First-principles data

At the ωB97X-D3(BJ) level, the gas-phase oxidative addition Rh(EtCp) + SiHCl3 → RhH(SiCl3)(EtCp) shows a Hirshfeld stockholder charge of the first reactant's rhodium atom of 0.23 e, a separation between the Si and H atoms of the second reactant's reacting bond of 1.47 Å, a second-reactant Mayer bond order for the Si–H bond that undergoes reaction of 0.94 and a Hirshfeld charge at the Si center of the second reactant of 0.35 e.

According to ωB97X-D3(BJ), the gas-phase oxidative addition Rh(MeCp) + GeH4 → RhH(GeH3)(MeCp) has a Hirshfeld stockholder charge of the first reactant's rhodium atom of 0.23 e, a separation between the Ge and H atoms of the second reactant's reacting bond of 1.53 Å, a second-reactant Mayer bond order for the Ge–H bond that undergoes reaction of 0.96 and a Hirshfeld charge at the Ge center of the second reactant of 0.24 e.